Computed values

Task: estimate the DFT-HSE06 result for the (100) surface of VCoGe (Pnma) (14.9 Å film) (remark: doubtful: it includes the strain energy of another functional's geometry).
Answer: surface formation energy 2.08 J/m²

Q: What does HSE06+D3 give for HgGaTeI (P3m1)?
A: The volume is 34.0 Å^3/atom.

Q: What does DFT-HSE06 give for neutral Si_Ni in Ca3Ni4Si4 (I-43m) (33-site supercell, all Δμ = 0 relative to the elemental phases) (remark: doubtful: it includes the strain energy of another functional's geometry)?
A: The ΔE_f is 0.83 eV.

Q: What does DFT-HSE06 give for CuAl4 (R-3m)?
A: The computed energy gap is 0.00 eV.

Task: estimate the DFT-HSE06 result for I_Te in Cd2Zn2S3Te (R3m) (substituted fraction x = 1/4) (remark: doubtful: it includes the strain energy of another functional's geometry).
Answer: ΔE_sub 0.90 eV

Task: estimate the MACE-MPA-0 (machine-learned potential) result for PdIn2 (Fm-3m) (remark: without LO-TO splitting).
Answer: maximum zone-center phonon frequency (no LO-TO splitting) 133 1/cm

Task: estimate the HSEsol result for L12 PtNi3 (Pm-3m).
Answer: computed energy gap 0.00 eV

Q: What does DFT-HSE06 give for neutral V_Pt (site 5 of 5) in La2Pt8P (Cm) (33-site supercell, all Δμ = 0 relative to the elemental phases) (remark: doubtful: it includes the strain energy of another functional's geometry)?
A: The ΔE_f is 2.22 eV.

Q: What does DFT-PBEsol give for the (101) surface of CuAlSe2 (copper aluminium diselenide) (P42/m) (4.2 Å thick layer)?
A: The surface formation energy is 0.41 J/m².

Task: estimate the BLYP result for HfW2TiO8 (Immm) (remark: doubtful: it includes the strain energy of another functional's geometry).
Answer: ΔE_f -2.69 eV per atom

Task: estimate the DFT-r2SCAN result for Mg2Ni4C (I41/amd).
Answer: length of lattice vector a 3.802 angstrom, lattice constant c 22.44 angstrom, mass per unit volume 6.050 g/cm^3, mean nearest-neighbor separation 2.082 angstrom and shortest interatomic distance d_min 1.875 angstrom

Task: estimate the DFT-HSE06 result for As_Se (site 1 of 2) in Ag2Ga2Se3Po (C2) (substituted fraction x = 1/12) (remark: doubtful).
Answer: computed largest energy gap near the Fermi level 0.414 eV and total spin moment per cell 1 μB